According to r2SCAN, the Sr2Ir5Ga2 (10-14) surface (space group R-3m, #166) has a specific surface energy of 1.5 J/m^2.
According to r2SCAN+U+rVV10, the (110) surface of CuAs2O4 (space group P42/mbc) has a specific surface energy of 0.3 J/m^2.